formula & space group & functional & result \\
\hline
cesium lead sulfide (Cs2PbS2) & #14 & r²SCAN+rVV10 & mean Bader charge (Cs) 0.78 e; mean Bader charge (Pb) 0.77 e; mean Bader charge (S) -1.17 e \\
scandium magnesium platinum silicide (Sc3Mg3PtSi2) & #189 & r2SCAN & mean Bader charge (Sc) 1.53 e; mean Bader charge (Mg) 1.52 e; mean Bader charge (Pt) -3.88 e; mean Bader charge (Si) -2.63 e \\
intermetallic Ba2Au5Ga5 & #38 & r2SCAN & mean Bader charge (Ba) 1.34 e; mean Bader charge (Au) -0.89 e; mean Bader charge (Ga) 0.35 e \\
yttrium manganese gallium germanide (Y3MnGa3Ge2) & #189 & r2SCAN & mean Bader charge (Y) 1.57 e; mean Bader charge (Mn) -0.18 e; mean Bader charge (Ga) -0.48 e; mean Bader charge (Ge) -1.54 e \\
barium silver copper fluoride (BaAg2CuF6) & #14 & r²SCAN+U & mean Bader charge (Ag) 0.76 e; mean Bader charge (Ba) 1.71 e; mean Bader charge (Cu) 1.43 e; mean Bader charge (F) -0.78 e \\
thallium bismuth bromide (Tl3BiBr6) & #14 & r²SCAN+rVV10 & mean Bader charge (Tl) 0.70 e; mean Bader charge (Bi) 1.52 e; mean Bader charge (Br) -0.60 e \\
(NH4)2VOF4·H2O & #14 & r²SCAN+U+rVV10 & mean Bader charge (N) -1.18 e; mean Bader charge (H) 0.54 e; mean Bader charge (V) 2.22 e; mean Bader charge (O) -1.08 e; mean Bader charge (F) -0.77 e \\
intermetallic Ba2Ga2Sn3 & #12 & r2SCAN & mean Bader charge (Ba) 1.23 e; mean Bader charge (Ga) -0.35 e; mean Bader charge (Sn) -0.59 e \\